Computed values

gaseous SiH(OMe)2, name: hydridodimethoxosilicon
functional: binary-encounter-Bethe (BEB) theory on Hartree-Fock orbitals with an ωB97M-V threshold
remark: not checked against measurements
peak total electron-impact ionisation cross-section: 11.6 Å²
electron energy at the peak of the ionisation cross section: 80 eV

gaseous ZrF2Cl2, name: dichlorodifluorozirconium
functional: binary-encounter-Bethe (BEB) theory on Hartree-Fock orbitals with an ωB97M-V threshold
remark: not checked against measurements; Hartree-Fock's electronic state may differ from DFT's
peak total electron-impact ionisation cross-section: 10.7 Å²
electron energy at the peak of the ionisation cross section: 87 eV

gaseous SiH2(vinyl), name: dihydrido(vinyl)silicon
functional: binary-encounter-Bethe (BEB) theory on Hartree-Fock orbitals with an ωB97M-V threshold
remark: not checked against measurements
peak total electron-impact ionisation cross-section: 9.04 Å²
electron energy at the peak of the ionisation cross section: 64 eV

gaseous MoCl4(OtBu), name: (tert-butoxo)tetrachloromolybdenum
functional: binary-encounter-Bethe (BEB) theory on Hartree-Fock orbitals with an ωB97M-V threshold
remark: not checked against measurements; its ionization threshold is unsure; Hartree-Fock's electronic state may differ from DFT's
peak total electron-impact ionisation cross-section: 26.8 Å²
electron energy at the peak of the ionisation cross section: 76 eV

gaseous Ta(NEtMe)2, name: bis(ethylmethylamido)tantalum
functional: binary-encounter-Bethe (BEB) theory on Hartree-Fock orbitals with an ωB97M-V threshold
remark: not checked against measurements; Hartree-Fock's electronic state may differ from DFT's
peak total electron-impact ionisation cross-section: 26.4 Å²
electron energy at the peak of the ionisation cross section: 72 eV

gaseous PBr2, name: phosphorus dibromide
functional: binary-encounter-Bethe (BEB) theory on Hartree-Fock orbitals with an ωB97M-V threshold
remark: not checked against measurements
peak total electron-impact ionisation cross-section: 11.3 Å²
electron energy at the peak of the ionisation cross section: 61 eV

gaseous BF3(SMe2), name: (dimethyl sulfide)trifluoroboron
functional: binary-encounter-Bethe (BEB) theory on Hartree-Fock orbitals with an ωB97M-V threshold
remark: not checked against measurements
peak total electron-impact ionisation cross-section: 12.3 Å²
electron energy at the peak of the ionisation cross section: 93 eV

gaseous B(NH3), name: ammineboron
functional: binary-encounter-Bethe (BEB) theory on Hartree-Fock orbitals with an ωB97M-V threshold
remark: not checked against measurements
peak total electron-impact ionisation cross-section: 6.42 Å²
electron energy at the peak of the ionisation cross section: 57 eV

gaseous MoCp(CO)2, name: dicarbonyl(cyclopentadienyl)molybdenum
functional: binary-encounter-Bethe (BEB) theory on Hartree-Fock orbitals with an ωB97M-V threshold
remark: not checked against measurements; its ionization threshold is unsure; Hartree-Fock's electronic state may differ from DFT's
peak total electron-impact ionisation cross-section: 21.1 Å²
electron energy at the peak of the ionisation cross section: 78 eV

gaseous Rh(OAc), name: (acetato)rhodium
functional: binary-encounter-Bethe (BEB) theory on Hartree-Fock orbitals with an ωB97M-V threshold
remark: not checked against measurements; Hartree-Fock's electronic state may differ from DFT's
peak total electron-impact ionisation cross-section: 13.1 Å²
electron energy at the peak of the ionisation cross section: 86 eV

gaseous SnMe(OMe)3, name: trimethoxo(methyl)tin
functional: binary-encounter-Bethe (BEB) theory on Hartree-Fock orbitals with an ωB97M-V threshold
remark: not checked against measurements
peak total electron-impact ionisation cross-section: 19.4 Å²
electron energy at the peak of the ionisation cross section: 81 eV

gaseous Mo(tBu)F5, name: (tert-butyl)pentafluoromolybdenum
functional: binary-encounter-Bethe (BEB) theory on Hartree-Fock orbitals with an ωB97M-V threshold
remark: not checked against measurements; Hartree-Fock's electronic state may differ from DFT's
peak total electron-impact ionisation cross-section: 17.2 Å²
electron energy at the peak of the ionisation cross section: 101 eV